Calculated properties

Crystal; Symmetry; Case; observed; Theory; Result
Ni2BeOF4; I41/amd, No. 141; -; -; r2SCAN+U; "density 4.11 g/cm³; energy above competing phases 108 meV/atom"
Lu(CN2)Cl; Fmmm; -; -; GGA-PBE; "density 4.14 g/cm³; energy above competing phases 14 meV/atom; cohesive energy 5.96 eV/atom"
Sc3Li2NaF12; P3, No. 143; -; -; r²SCAN; "density 3.74 g/cm³; cohesive energy 5.33 eV/atom"
PdRaI4; P21/c, No. 14; -; -; r2SCAN+rVV10; "density 6.05 g/cm³; energy above competing phases 53 meV/atom; cohesive energy 3.10 eV/atom"
Fe4Bi3LaO12; R3, No. 146; -; -; r2SCAN+U; "density 7.91 g/cm³; energy above competing phases 17 meV/atom"
KLi3Br4; P63mc; -; -; r²SCAN; "density 2.61 g/cm³; energy above competing phases 58 meV/atom; cohesive energy 3.11 eV/atom"
Li3Cr2VO6; C2/m; -; -; r2SCAN+U; "density 4.27 g/cm³; energy above competing phases 1 meV/atom"
Pt2Ca2Na; Immm, No. 71; -; -; r²SCAN; "density 7.20 g/cm³; energy above competing phases 60 meV/atom; cohesive energy 4.04 eV/atom; states at Fermi level 0.29 per eV per atom"
PSF3; R3m; -; -; r2SCAN+D4; "density 1.82 g/cm³; energy above competing phases 22 meV/atom"
Nb2UB4; Immm, No. 71; -; -; r²SCAN; "density 9.43 g/cm³; energy above competing phases 224 meV/atom; cohesive energy 6.70 eV/atom; states at Fermi level 0.30 per eV per atom"
LaInB2O6; R-3c, No. 167; -; -; r²SCAN; "density 5.08 g/cm³; cohesive energy 6.37 eV/atom"
CoMnO4H2; Fdd2, No. 43; -; -; r2SCAN+U; "density 4.78 g/cm³; energy above competing phases 30 meV/atom"
Y2Pt2GeI; R-3m; no spin; -; HSE06+D3; density 9.04 g/cm³
K2SnBr6; P-31m; -; K2SnBr6 (phase not stated): density 3.783 g/cm³; r2SCAN+rVV10; "density 3.52 g/cm³; energy above competing phases 116 meV/atom; cohesive energy 2.82 eV/atom"
Lu2Rh9B6; P6/mmm; -; -; r²SCAN; "density 9.84 g/cm³; energy above competing phases 1 meV/atom; cohesive energy 6.25 eV/atom; states at Fermi level 0.17 per eV per atom"
Au4Cs; Cmcm, No. 63; -; -; r²SCAN; "density 9.12 g/cm³; energy above competing phases 12 meV/atom; cohesive energy 3.07 eV/atom; states at Fermi level 0.25 per eV per atom"
VCrAlO7; P-1, No. 2; spin-restricted; -; r²SCAN; "density 3.16 g/cm³; cohesive energy 5.50 eV/atom"
La4Ce3O10Te2; I4/mmm; -; -; GGA-PBE; "density 6.71 g/cm³; energy above competing phases 28 meV/atom; cohesive energy 6.66 eV/atom"
HgCu2SiS4; I-4, No. 82; -; HgCu2SiS4 (wurtz-stannite, Pmn21): density 5.218 g/cm³ (300 K, X-ray); r2SCAN+rVV10; "density 5.27 g/cm³; energy above competing phases 23 meV/atom; cohesive energy 3.74 eV/atom"
LiBH4; P42/nmc, No. 137; -; LiBH4 (Pnma): density 0.68 g/cm³; r²SCAN; "density 0.78 g/cm³; energy above competing phases 31 meV/atom; cohesive energy 3.19 eV/atom"
LaNaO2; C2/c, No. 15; -; -; r²SCAN; "density 4.91 g/cm³; energy above competing phases 26 meV/atom; cohesive energy 5.54 eV/atom"
Pb2CsI2Cl3; C2/c, No. 15; -; -; GGA-PBE; "density 5.09 g/cm³; energy above competing phases 33 meV/atom; cohesive energy 2.90 eV/atom"
In2TlRb2; I4/mmm, No. 139; -; -; r2SCAN+rVV10; "density 5.44 g/cm³; cohesive energy 2.11 eV/atom"
Ti2Li2O5; P2/m, No. 10; -; Ti2Li2O5 (cubic): density 3.5 g/cm³; r²SCAN; "density 3.58 g/cm³; energy above competing phases 38 meV/atom; cohesive energy 5.95 eV/atom"